Computed values

With GGA-PBEsol, we obtain for Cs2NaLi2Br5 (space group C2/m) (remark: doubtful: the cell and its end members may not have kept one structure) an alloy formation enthalpy from the C2/m parent compounds Cs$_2$Li$_3$Br$_5$ and Cs$_2$Na$_3$Br$_5$ of -16.03 meV per atom.